When B4AsP3 (space group I-42m) is calculated with the study of doping limits (r2SCAN, against HSE06's band edges), the VBM-referenced Fermi energy at the hole-doping limit is -0.96 eV and the n-type Fermi-level limit below E_C is -0.39 eV.
We ran the study of doping limits (r2SCAN+rVV10, against HSE06's band edges) on LiBeP (space group P4/nmm) and found that its VBM-referenced Fermi energy at the hole-doping limit is -0.73 eV and its n-type Fermi-level limit below E_C is 0.32 eV.
When orthorhombic gallium(III) selenide is calculated with the study of doping limits (r2SCAN+rVV10, against HSE06's band edges), the VBM-referenced Fermi energy at the hole-doping limit is -0.47 eV and the n-type Fermi-level limit below E_C is 0.07 eV.
When AgMg6ScS8 (space group Fm-3m) is calculated with the study of doping limits (r2SCAN, against HSE06's band edges), the VBM-referenced Fermi energy at the hole-doping limit is 1.10 eV, the n-type Fermi-level limit below E_C is 1.88 eV and the lower of the two doping limits, each measured into the gap from its band edge is 1.10 eV.
We ran the study of doping limits (r2SCAN, against HSE06's band edges) on rock-salt MgS (space group Fm-3m) and found that its VBM-referenced Fermi energy at the hole-doping limit is 0.02 eV and its n-type Fermi-level limit below E_C is 0.10 eV.
When In2GaAlAs4 (space group R3m) is calculated with the study of doping limits (r2SCAN+rVV10, against HSE06's band edges), the VBM-referenced Fermi energy at the hole-doping limit is -0.60 eV and the n-type Fermi-level limit below E_C is -0.71 eV.
When Cd2ZnBeS4 (space group Pc) is calculated with the study of doping limits (r2SCAN, against HSE06's band edges), the VBM-referenced Fermi energy at the hole-doping limit is -0.16 eV and the n-type Fermi-level limit below E_C is 0.06 eV.
When K7NaSn8O12 (space group R3) is calculated with the study of doping limits (r2SCAN, against HSE06's band edges), the VBM-referenced Fermi energy at the hole-doping limit is -0.95 eV and the n-type Fermi-level limit below E_C is 0.61 eV.
When MgGa2Te4 (space group I-4) is calculated with the study of doping limits (r2SCAN, against HSE06's band edges), the VBM-referenced Fermi energy at the hole-doping limit is 0.67 eV, the n-type Fermi-level limit below E_C is 0.68 eV and the lower of the two doping limits, each measured into the gap from its band edge is 0.67 eV.
When Zn4PSeSBr (space group I-4) is calculated with the study of doping limits (r2SCAN, against HSE06's band edges), the VBM-referenced Fermi energy at the hole-doping limit is 1.12 eV, the n-type Fermi-level limit below E_C is 1.02 eV and the lower of the two doping limits, each measured into the gap from its band edge is 1.02 eV.
When CsDyS2 (space group P63/mmc) is calculated with the study of doping limits (r2SCAN+rVV10, against HSE06's band edges), the VBM-referenced Fermi energy at the hole-doping limit is -0.25 eV and the n-type Fermi-level limit below E_C is -0.97 eV.
We ran the study of doping limits (r2SCAN, against HSE06's band edges) on silicon mononitride (space group Pbca) and found that its VBM-referenced Fermi energy at the hole-doping limit is -1.55 eV and its n-type Fermi-level limit below E_C is -0.29 eV.
We ran the study of doping limits (r2SCAN, against HSE06's band edges) on MgP2 (space group Pna21) and found that its VBM-referenced Fermi energy at the hole-doping limit is -0.07 eV, its n-type Fermi-level limit below E_C is -0.28 eV and its larger of the doping-limit offsets E_C − E_lim(n) and E_lim(p) − E_V is -0.07 eV.
We ran the study of doping limits (r2SCAN+rVV10, against HSE06's band edges) on SnSi5 (space group C2/m) and found that its VBM-referenced Fermi energy at the hole-doping limit is -0.60 eV and its n-type Fermi-level limit below E_C is -0.75 eV.
When indium beta-alumina (InAl11O17) is calculated with the study of doping limits (r2SCAN, against HSE06's band edges), the VBM-referenced Fermi energy at the hole-doping limit is 1.67 eV.
When Li2MgSnSe4 (space group Pmn21) is calculated with the study of doping limits (r2SCAN+rVV10, against HSE06's band edges), the VBM-referenced Fermi energy at the hole-doping limit is 0.83 eV, the n-type Fermi-level limit below E_C is 0.71 eV and the lower of the two doping limits, each measured into the gap from its band edge is 0.71 eV.
When Na2HfNbSi2O8(PO4) (space group Cc) is calculated with the study of doping limits (r2SCAN, against HSE06's band edges), the VBM-referenced Fermi energy at the hole-doping limit is 2.61 eV.
We ran the study of doping limits (r2SCAN, against HSE06's band edges) on half-Heusler NbIrSn and found that its VBM-referenced Fermi energy at the hole-doping limit is -0.03 eV and its n-type Fermi-level limit below E_C is -0.43 eV.
When Ge7Si (space group R3m) is calculated with the study of doping limits (r2SCAN, against HSE06's band edges), the VBM-referenced Fermi energy at the hole-doping limit is -1.63 eV and the n-type Fermi-level limit below E_C is -0.43 eV.
When ordered Mg0.25Zn0.75O (space group R3m) is calculated with the study of doping limits (r2SCAN+rVV10, against HSE06's band edges), the VBM-referenced Fermi energy at the hole-doping limit is -0.05 eV and the n-type Fermi-level limit below E_C is -1.67 eV.
We ran the study of doping limits (r2SCAN+rVV10, against HSE06's band edges) on PbCd2S3 (space group P-3m1) and found that its VBM-referenced Fermi energy at the hole-doping limit is -0.49 eV and its n-type Fermi-level limit below E_C is 0.04 eV.
When K3Nb2O6F (space group I4/mmm) is calculated with the study of doping limits (r2SCAN, against HSE06's band edges), the VBM-referenced Fermi energy at the hole-doping limit is 1.07 eV.
When Ca7PbO8 (space group Fm-3m) is calculated with the study of doping limits (r2SCAN, against HSE06's band edges), the VBM-referenced Fermi energy at the hole-doping limit is 0.55 eV and the n-type Fermi-level limit below E_C is 2.21 eV.
We ran the study of doping limits (r2SCAN+rVV10, against HSE06's band edges) on K4Sn3GeO6 (space group R3) and found that its VBM-referenced Fermi energy at the hole-doping limit is -1.04 eV and its n-type Fermi-level limit below E_C is 0.00 eV.